Crystal, Symmetry, System, Theory, Remark, Result, lab value
2H-WS2, P63/mmc, "Rh substituting for W, 1 in 8", LDA, doubtful: it includes the strain energy of another functional's geometry, substitution energy 3.96 eV, -
NiAu, -, "(001) film, about 14 Å thick, with Cu for the outermost Au", optB86b-vdW, -, magnetic moment 0.19 μB/atom, -
Rh14CuAl, "P4/mmm, no. 123", "neutral aluminum on the rhodium site (Al_Rh) (site 3 of 5), 32-atom host supercell", PBEsol, -, density of states within about 0.4 eV of the Fermi level 1.219 states/eV per atom, -
Ca2Rh4GaSn3, "C222, no. 21", -, LDA, -, density of states within about 0.4 eV of the Fermi level 0.509 states/eV per atom, -
Y2NiZn, "P4/mmm, no. 123", -, mBEEF, -, density of states within about 0.2 eV of the Fermi level 0.596 states/eV per atom; mean Fermi velocity 4.830 10⁵ m/s, -
CsHSe, R3m, "(11-20) surface, 11.2 Å film", PBEsol, -, distance between the film's outermost nuclei 8.966 Å; shortest distance between two atoms 1.484 Å, -
Ba2NiN2, I4/mmm, "(001) surface, 18.9 Å film", N12-SX, -, calculated band gap 0.83 eV, -
PtFeO2, "R-3m, no. 166", "(11-20) face, slab thickness = 8.3 Å", MACE-MPA-0 (machine-learned potential), -, surface energy 0.85 J/m2, -
pyrite-type ruthenia, -, "substitutional nickel impurity at the ruthenium site (Ni_Ru), 1-in-16 replacement", r2SCAN, -, density of states within about 0.4 eV of the Fermi level 0.487 states/eV per atom, -
TiIrZn2, "F-43m, no. 216", "(110) face, slab thickness = 12.9 Å", r2SCAN, "doubtful: the cells may differ in a second way, such as a distortion that only some of them made, so their differences needn't come from the stated change", work function 4.40 eV, -
HfTaPd6, "P63/mmc, no. 194", "neutral hafnium vacancy (V_Hf), 48-atom host supercell, chemical potentials taken from the elemental phases", r2SCAN+D3(BJ)-ATM, -, formation energy 2.43 eV, -
RhSn2, I4/mcm, "(101) surface, 10.6 Å film", HISS, -, calculated band gap 0.00 eV, "bulk RhSn2 (C16, I4/mcm): band gap 0 eV (a metal, no gap)"
ordered MgZr0.5Ti0.5, -, "(110) surface slab, thickness: approx. 8 Å", PBEsol, -, work function 3.63 eV, -
Sc2NiAs, "Amm2, no. 38", -, PBEsol+DMFT, -, largest lasting moment of a d shell in the paramagnet 0.037 μB; largest instantaneous moment of a d shell 1.019 μB; mass enhancement of the quasiparticles 1.068, -
SnZrS3, "Pnma, no. 62", "(010) face, slab thickness = 3.7 Å", HISS, -, ionization potential 6.98 eV, -
Hf3AlN, "Cmcm, no. 63", -, LAK, -, density of states within about 0.4 eV of the Fermi level 0.438 states/eV per atom, -
SrNiSi2, R3m, "(11-20) surface, 9.7 Å film", r2SCAN, -, surface energy 0.91 J/m2, -
Ag12InAl3, P4/mmm, "neutral Ag vacancy (site 2 of 5), 32-atom cell", r2SCAN+D4+SOC, doubtful, density of states within about 0.4 eV of the Fermi level 0.318 states/eV per atom, -
RaB2SnO6, "R-3, no. 148", "neutral boron self-interstitial (B_i), 40-atom host supercell", PBEsol0, doubtful: the cell's symmetry or starting geometry may have kept it from a lower structure, calculated gap between filled and empty levels 0.000 eV, -
Cs4CrTe4, I-42m, "(110) surface, 15.9 Å film", HSE06, -, magnetic moment 0.22 μB/atom, -
HfSnS3Se, "P-1, no. 2", "substitutional bromine impurity at the selenium site (Br_Se), 1-in-4 replacement", vdW-DF2, doubtful: it includes the strain energy of another functional's geometry, substitution energy -0.12 eV, -
Ag2CuSbSe4, I-42m, "Mg substituting for Ag, 1 in 8", HSE06, doubtful: it includes the strain energy of another functional's geometry, substitution energy -1.84 eV, -
Au4In2SnSb, "I4/mmm, no. 139", -, MACE-MPA-0 (machine-learned potential), -, volume 23.9 Å³/atom, -
TiSi3C4, "Cm, no. 8", -, r2SCAN, -, hole mass (harmonic mean over directions) 1.170 m_e, -
Co3Ni3Cu, "P63/m, no. 176", "(0001) face, slab thickness = 10.0 Å", PBEsol, -, work function 5.18 eV, -
Hf6PdSb, "Pm-3, no. 200", -, RPA@r2SCAN, -, formation energy -0.26 eV/atom, -
HfTiNbN3, "P3m1, no. 156", "(11-20) face, slab thickness = 7.7 Å", r2SCAN, -, density of states within about 0.2 eV of the Fermi level 0.453 states/eV per atom, -
ordered Hf0.5Ti0.5NbGe, "I4mm, no. 107", "(100) face, slab thickness = 5.7 Å", r2SCAN, -, work function 4.02 eV, -
BiSb2As5Te6, Pm, -, PBEsol, -, formation energy -0.02 eV/atom, -
VMo6, "R-3m, no. 166", "neutral molybdenum vacancy (Vac_Mo) (next to 5 Mo and 3 V), molybdenum-rich, 28 atoms/cell", r2SCAN+D3(BJ), doubtful, formation energy 4.05 eV, -
In3Ga2AsNSb3, "P1, no. 1", -, r2SCAN, -, volume 26.5 Å³/atom, -
trirutile-type nickel tantalate, -, "substitutional scandium impurity at the tantalum site (Sc_Ta), 1-in-8 replacement", HSE06, doubtful: it includes the strain energy of another functional's geometry, substitution energy 3.23 eV, -